Se replacing N (Se$_\text{N}$) in Mg$_{6}$AsPN$_{2}$ (R32) was studied in a hydrogen-like model (on r2SCAN+rVV10's band mass) (remark: a hydrogen-like estimate), where its HSE06 selenium donor ionization energy equals 0.01 eV and its deepest defect transition level measured from the nearer of the VBM and CBM (HSE06) equals 0.01 eV.